crystal & space group & case & functional & remark & vacancy–solute binding energy, positive for attraction [eV] \\
\hline
OsAl & Pm-3m & Zn migration by the vacancy mechanism, on Os's site, paired with a vacancy of Os & r2SCAN meta-GGA & not checked against measurements & 0.29 \\
RhAl & Pm-3m & Zr migration by the vacancy mechanism, on Al's site, paired with a vacancy of Al & RPBE on r2SCAN geometries & not checked against measurements & 0.12 \\
ZrB2 & P6/mmm, No. 191 & vacancy-assisted K migration, substitutional on the Zr site, paired with V_Zr & r2SCAN meta-GGA & not checked against measurements; may not be converged with the cell's size & -0.36 \\
TiAl3 & I4/mmm, No. 139 & vacancy-assisted Os migration, starting from Os_Al + V_Al, lowest-energy pair with Os moved to the Ti site & PBEsol on r2SCAN geometries & not checked against measurements; the host rearranges differently round the pair and the lone vacancy & 0.60 \\
RhSi & Pnma & Ag migration by the vacancy mechanism, on Si's site, paired with a vacancy of Si, axes b < a < c & optB86b-vdW on r2SCAN geometries & not checked against measurements & 0.44 \\
W2C & P-31m & Re migration by the vacancy mechanism, on W's site, paired with a vacancy of W & r2SCAN meta-GGA & not checked against measurements & 0.27 \\
Ti2AlN & P6_3/mmc, No. 194 & vacancy-assisted K migration, substitutional on the Al site, paired with V_Al & RPBE on r2SCAN geometries & not checked against measurements & 0.68 \\
NbN & P-6m2, No. 187 & vacancy-assisted Li migration, substitutional on the Nb site, paired with V_Nb & optB86b-vdW on r2SCAN geometries & not checked against measurements & 0.53 \\